DFT (r2SCAN) predicts that orthorhombic V2SiS4 in Pmna, orthorhombic has a net spin moment of 0.00 Bohr magnetons per atom.

DFT (r2SCAN) gives Cs2Co2Sn3O10 in C2/m a net spin moment of 0.00 Bohr magnetons per atom.

hybrid DFT (HSE06) predicts that triclinic Y4Zr3O12 in P-1, triclinic has a net spin moment of 0.00 Bohr magnetons per atom.

PBE0 predicts that Li2GeO3 in Cmc21 has a net spin moment of 0.00 Bohr magnetons per atom.

DFT (r2SCAN) predicts that tetragonal CsIr2BiSb in I4mm, tetragonal has a net spin moment of 0.00 Bohr magnetons per atom.

DFT (r2SCAN) predicts that tetragonal Os2IrHg2Zn in P4/mmm, tetragonal has a net spin moment of 0.35 Bohr magnetons per atom.

DFT (r2SCAN) gives orthorhombic ThFeP2 in Cccm, orthorhombic a net spin moment of 0.00 Bohr magnetons per atom.

r²SCAN+rVV10 predicts that rhombohedral KLaTc2O6 in R-3, rhombohedral has a net spin moment of 0.00 Bohr magnetons per atom.

DFT (PBE) predicts that orthorhombic La2Co3 in Cmce, orthorhombic has a net spin moment of 0.00 Bohr magnetons per atom.

r²SCAN+rVV10 predicts that monoclinic Sr2Ni3O8 in C2/m, monoclinic has a net spin moment of 0.00 Bohr magnetons per atom.

DFT (PBE) predicts that SrTa2O6 in C2/m has a net spin moment of 0.00 Bohr magnetons per atom.

hybrid DFT (HSE06) gives monoclinic ZnC2O4 in P2_1/c, monoclinic a net spin moment of 0.00 Bohr magnetons per atom.